Computed values

When AsLaPt (#194) (species: As) is calculated with r²SCAN+rVV10, the energy required to release solid arsenic is 1.64 eV per As atom and the mass of arsenic liberated in step 1 relative to initial sample mass is 8.0 %.